DFT results

MACE-MPA-0 (machine-learned potential) run on MgHf5Ni6 (Immm) finished: E_f = -0.4 eV atom⁻¹
MACE-MPA-0+D3(BJ) (machine-learned potential) run on Zn2In4Se7S (Pm) finished: E_f = -0.5 eV atom⁻¹
vdW-DF3-opt1 run on RbCl2F (P4/mmm) (remark: doubtful: it includes the strain energy of another functional's geometry) finished: E_f = -1.6 eV atom⁻¹
AM05 run on BaSb2B2O7 (R32) (remark: doubtful: it includes the strain energy of another functional's geometry) finished: E_f = -2.1 eV atom⁻¹